DFT results

At the PBEsol ΔSCF on r²SCAN geometries level, the Al(Ga)–Li(Zn) complex in InGaZnO₄ (space group P2/m) (Ga and Zn ordered in rows, charge -1, atom: Li with 5 O at 1.95 to 2.47 Å, part of the defect) (remark: such values missed their lab check, which had only other elements) shows a core-level Li 1s binding-energy shift (relative to Li on Zn's site at charge -1) of 0.02 eV.